Calculated properties

According to LDA, InAlBP3 (P3m1) (lattice parameters set to InAlBAs3 values) has a min. optical phonon freq. at Γ (imag. as negative) of 74.10 cm⁻¹.

At the GGA-PBEsol level, Hf2C (P-3m1) shows an average volume per atom of 16.1 Å3/atom.

According to GGA-PBEsol, Ta8Al (I4/mmm) (remark: without LO-TO splitting) has a maximum zone-center phonon frequency (no LO-TO splitting) of 300 cm⁻¹.

At the WC level, K3F2Cl (P-3m1) shows an electron effective mass m* of 0.52 m_e.

According to GGA-PBEsol, Sc3Pd2Ni (P4/mmm) has a min. optical phonon freq. at Γ (imag. as negative) of 78.61 cm⁻¹.

At the PBEsol+DMFT level, Ca2Rh3As (R-3m) shows a largest lasting magnetic moment of any d shell in the paramagnetic regime of 0.058 Bohr magnetons, a maximum equal-time d-shell moment of 1.089 Bohr magnetons and a mass enhancement factor of 1.120.

According to GGA-PBEsol, KAuF6 (R-3m) has a formation energy per atom of -1.55 eV/atom.

According to TPSS, V2MoN3 (R32) has an average volume per atom of 9.1 Å3/atom.

According to PBEsol+D3(BJ)+SOC, SrLa2S2H4 (I4/mmm) has a single-crystal elastic constant C13 of 41.47 GPa, a single-crystal elastic constant C33 of 89.71 GPa, a single-crystal elastic constant C44 of 46.29 GPa, an isotropic Poisson ratio (VRH) of 0.229, a polycrystalline longitudinal sound velocity of 5.236 km s⁻¹ and a S-wave velocity of the polycrystalline material of 3.105 km s⁻¹.

According to r²SCAN, LaTeF (R-3m) (remark: without LO-TO splitting) has a maximum zone-center phonon frequency (no LO-TO splitting) of 352 cm⁻¹.

According to MACE-MPA-0 (machine-learned potential), Nb4ZnC2P (P-6m2) has a polycrystalline shear modulus in the Voigt-Reuss-Hill approximation of 95.82 GPa, an isotropic Young's modulus in the Voigt–Reuss–Hill (VRH) scheme of 243.7 GPa, a single-crystal elastic constant C11 of 309.0 GPa, a single-crystal elastic constant C12 of 120.4 GPa, a single-crystal elastic constant C13 of 129.0 GPa and a single-crystal elastic constant C33 of 237.4 GPa.

At the rVV10 level, Hf2Zr2S3Se5 (P3m1) shows a single-crystal elastic constant C13 of 11.51 GPa, a single-crystal elastic constant C33 of 42.97 GPa, a single-crystal elastic constant C44 of 10.49 GPa and an isotropic Poisson ratio (VRH) of 0.239.

According to r²SCAN, wurtzite ZnS (uniaxially strained by +2.4% along [11-20]) has an a-axis lattice constant of 3.799 Å, a lattice constant c of 6.217 Å, a volumetric mass density of 4.096 g cm⁻³, a mean NN distance of 2.336 Å, a minimum distance from S to its nearest neighbors of 2.336 Å and a distance from S to its farthest first-shell neighbor of 2.346 Å. In the lab, unstrained ZnS (wurtzite 2H, P63mc) shows a density of 4.09 g/cm³ (X-ray density). In the lab, unstrained ZnS (wurtzite, P63mc) shows a = 3.81, c = 6.26 Å.

At the rVV10 level, InGa2Te2Se (Cm) (+3% (001) biaxial strain, out-of-plane dimension fixed) shows a min. optical phonon freq. at Γ (imag. as negative) of 32.92 cm⁻¹.

At the r²SCAN level, ScRhAu2 (P4/mmm) (uniaxially strained by -1.5% along [110]) (remark: without LO-TO splitting) shows a maximum zone-center phonon frequency (no LO-TO splitting) of 224 cm⁻¹.

According to r²SCAN, Mn2OsSi (Pmmm) (remark: doubtful) has a DOS within ~0.2 eV of EF of 0.387 states/eV per atom, a Fermi-surface average of vF of 3.224 10⁵ m/s, a spin polarization ratio near the Fermi energy of 99.06 % and a largest atomic spin magnetic moment of 3.350 Bohr magnetons.

At the r²SCAN level, ScHfC2 (P63/mmc) shows an electron-phonon resistivity at 300 K of 25.5 μΩ-cm.

At the HSE level, BeZnTe2 (Pmc21) shows an electron effective mass m* of 0.31 m_e.

According to GGA-PBEsol, TiNbGa2As2 (P4mm) has a DOS within ~0.2 eV of EF of 0.485 states/eV per atom, a polycrystalline shear modulus in the Voigt-Reuss-Hill approximation of 66.00 GPa, an isotropic Young's modulus in the Voigt–Reuss–Hill (VRH) scheme of 169.4 GPa, a single-crystal elastic constant C11 of 214.7 GPa, a single-crystal elastic constant C12 of 113.2 GPa and a single-crystal elastic constant C13 of 74.04 GPa.

At the r²SCAN level, ordered AlP0.75As0.25 (P-4m2) ((001) biaxial strain, ε = -1%) shows a calculated minimum direct band gap of 1.846 eV.

At the GGA-PBEsol level, HgCu4 (I4/m) (-2% uniaxial strain along [110]) shows a DOS within ~0.2 eV of EF of 0.286 states/eV per atom, an E(ε) − E(0) of 1.066 meV atom⁻¹ and a uniaxial stress (tension positive) of -1.175 GPa.

At the r²SCAN level, Ag2LaAs2 (P-3m1) shows a DOS within ~0.2 eV of EF of 0.589 states/eV per atom, a free-carrier plasma energy averaged over all directions of 4.118 eV, a basal-plane Drude plasma energy ħω_p of 4.146 eV, a c-axis unscreened plasma energy of 4.061 eV, a direction-averaged ρλ of 15.39 10⁻¹⁶ Ω m² and an ab-plane ρ × λ of 15.64 10⁻¹⁶ Ω m².

At the BEEF-vdW level, LaScCu2 (P4/mmm) (remark: without LO-TO splitting) shows a maximum zone-center phonon frequency (no LO-TO splitting) of 189 cm⁻¹.

According to HSE06+D3, Hf2ZrSSe5 (Cm) ((001) biaxial strain, ε = +1%) has an average volume per atom of 25.6 Å3/atom.